r²SCAN gives the TaPO (010) surface (P2$_1$/c, monoclinic) (11.4 Å thick film) a D(E) averaged from about 0.2 eV below to about 0.2 eV above E$_F$ of 0.271 states/eV per atom.

LDA predicts that the CoAgCu (110) surface (I4mm, tetragonal) (5.5 Å thick film) has a D(E) averaged from about 0.2 eV below to about 0.2 eV above E$_F$ of 1.292 states/eV per atom, a spin polarization near the Fermi level of -75.97 % and a maximum atom-resolved spin moment of 1.605 μB.

r²SCAN gives the IrCuAl$_4$ (100) surface (I422, tetragonal) (12.1 Å thick film) a D(E) averaged from about 0.2 eV below to about 0.2 eV above E$_F$ of 0.367 states/eV per atom.

PBE gives the (110) surface of Nb2Cr2CN (P4mm) (8.6 Å film) (remark: doubtful) a D(E) averaged from about 0.2 eV below to about 0.2 eV above E$_F$ of 0.621 states/eV per atom.